Simulation summary

compound; symmetry; theory; density of states N(E) averaged over approximately EF ± 0.4 eV [states/eV per atom]; spin polarization near the Fermi level [%]; largest on-site spin moment [Bohr magnetons]
ZnCo₂Sc₃; P4/mmm; N12; 0.652; 3.91; 0.230